Computed values

At the r²SCAN level, Ni3Ti-type TiPt3 shows an average vibrational frequency of the titanium atoms of 198 cm⁻¹ and an average vibrational frequency of the platinum atoms of 119 cm⁻¹.